Computed values

## Al(CH3O)–I bond-breaking step Al(CH3O)I* → Al(CH3O)* + I* on Al-terminated D023-ZrAl3(110)
optB88-vdW//rev-vdW-DF2 results
remark: the same calculation in rev-vdW-DF2 missed its lab check
activation barrier from the adsorbed reactant: 0.46 eV

## the reaction RuCp2* → Ru(Cp)* + (Cp)* on Ru(0001) precovered with 7.5 CO per nm², 1.59 nm² cell
harmonic transition-state theory on r²SCAN+rVV10//rev-vdW-DF2 results
remark: the same calculation in rev-vdW-DF2 missed its lab check on clean surfaces' barriers; any barrier to entering the layer is left out; DFT didn't follow the whole path; may be too fast, as any rise to the separated fragments isn't counted
log10 of the reaction probability per collision from the gas (300 °C, if the layer doesn't block it): 0.0